DFT results

Q: What does PET-OMat-S (machine-learned potential) give for the Ir5Rh4Co(101) surface (P4/mmm) (10.6-Å-thick slab)?
A: The E_surf is 2.53 J/m².